Calculated properties

DFT (r2SCAN) run on PbNi2Ho2 (Cmmm) finished: G = 30.3 GPa, elastic modulus (E) = 81.3 GPa, Poisson's ratio σ = 0.34, calculated density = 10.7 g/cc, incompressibility K = 84.4 GPa, universal anisotropy factor AU = 2.0
DFT (r2SCAN) run on AuPdNiSc (I-4m2) finished: G = 56.6 GPa, elastic modulus (E) = 151 GPa, Poisson's ratio σ = 0.34, calculated density = 11 g/cc, incompressibility K = 154 GPa, universal anisotropy factor AU = 0.73